| crystal | space group | system | functional | remark | smallest-magnitude principal value of the ⁵³Cr hyperfine tensor [MHz] | intermediate-magnitude principal value of the ⁵³Cr hyperfine tensor [MHz] | largest-magnitude principal HFCC A_ii(⁵³Cr) [MHz] | core-polarization contribution to the ⁵³Cr isotropic hyperfine constant [MHz] |
|---|---|---|---|---|---|---|---|---|
| wurtzite zinc(II) oxide | P6_3mc, No. 186 | Cr(Zn), charge +1, spin 3/2, about Cs symmetry, nucleus: Cr with 4 O at 1.88 to 1.92 Å, part of the defect and with the most spin | DFT-HSE06 | transition-metal guests' couplings missed their lab check; the orbital term is left out, and may be large | 22.8 | 23.1 | 36.2 | 52.0 |